Simulation summary

Compound; Symmetry; System; Theory; Remark; Result
In5AlN4P2; P3m1; +2% uniaxial strain along [11-20]; r2SCAN; -; calculated E_gap 0.0 eV
Pd9Mn7; I4/mmm; -; MACE-MPA-0 (machine-learned potential); doubtful: it relaxed to a cell whose proportions differ from the given one's by over 8%; E_form -0.3 eV atom⁻¹
TiCoB2; P21/c; -; PBEsol; -; average volume per atom 9 Å^3/atom
ReMoTaSe6; Cm; shear strain of +2.25% between the [001] and [010] directions; HLE17; -; calculated smallest direct gap 0.903 eV
Cu3Mn3Se8; R-3m; 120° magnetic order; HISS; -; calculated E_gap 0.0 eV
NiAg2Co2; I4mm; -; HSE06; -; calculated E_gap 0.0 eV
Co2BaSi; P63/mmc; -3.6% isotropic strain within the (0001) plane; r2SCAN; -; "mean density of states in a window of roughly ±0.2 eV centred on E_F 0.432 states/eV per atom; spin polarization P close to the Fermi level 15.31 %; max. atomic spin moment m_s 1.613 Bohr magnetons"
Al3Ga4N3As4; Imm2; -; PBEsol; -; average volume per atom 17 Å^3/atom
TiHf4BN4; I4/m; -; vdW-DF2; -; E_form -1.7 eV atom⁻¹
ScCrW4; Cm; -; HSE12; -; average volume per atom 16 Å^3/atom
Ti2IrPtNi2Tl2; P-4m2; -; PET-OMat-S (machine-learned potential); -; average volume per atom 16 Å^3/atom
La2Pd4Si4ON; P4/mmm; -; MACE-MPA-0 (machine-learned potential); -; bulk modulus K 133 GPa
SnMg2Te4; I-42m; -; HSE06; -; average volume per atom 37 Å^3/atom
Fe2Cu2TeO6; C2/m; -; PBEsol; -; "mean density of states in a window of roughly ±0.4 eV centred on E_F 0.447 states/eV per atom; spin polarization P close to the Fermi level -3.99 %; max. atomic spin moment m_s 3.468 Bohr magnetons"
BaZrS4; C2/c; -; SevenNet-l3i5 (machine-learned potential); -; average volume per atom 31 Å^3/atom
Sc4PdAg2Ga; R-3m; -; r2SCAN; -; bulk modulus K 96 GPa